Calculated properties

According to r2SCAN+rVV10 shifted to the HSE06 gap, lead cadmium chloride (PbCdCl4) (C2/m) has a RI at 589 nm (almost normal to the bc plane) of 1.95, a refractive index n along [010] at λ = 589 nm of 2.03 and a n at 589 nm along the indicatrix axis 7° from the crystallographic c axis of 2.07. According to DFT-r2SCAN, intermetallic Ta2MoMn (Fm-3m) has a tantalum site moment of -0.22 μB, a molybdenum site moment of 0.17 μB and a manganese site moment of 1.15 μB. At the DFT-r2SCAN level, titanium tantalum selenide (TiTa2Se4) (C2/m) shows a shear modulus G of 54.0 GPa, an elastic modulus of 136 GPa, a Poisson ratio of 0.26, a ρ of 8.63 g/cc, a K of 91.7 GPa and a universal anisotropy of 0.36. According to r2SCAN+rVV10, strontium silver scandium telluride (SrAgScTe3) (Pnma) has a hole effective mass along the b axis of 0.19 m_e, an effective hole mass along the crystallographic c axis of 0.84 m_e and a hole mass along the a-axis of 1.1 m_e. According to DFT-r2SCAN, strontium cobalt silver phosphide (SrCoAgP) (P4/nmm) has a volume per atom of 20.1 Å³ per atom. At the DFT-r2SCAN level, radium manganese sulfide (RaMnS3) (P63/mmc) shows a CBM effective mass of 0.79 m_e. According to r2SCAN+rVV10, C9H13ClN2O2 (P-1) has a CBM effective mass of 9.40 m_e. At the DFT-r2SCAN level, Eu3VO6 (Cmc21) shows a vanadium site moment of 0.26 μB.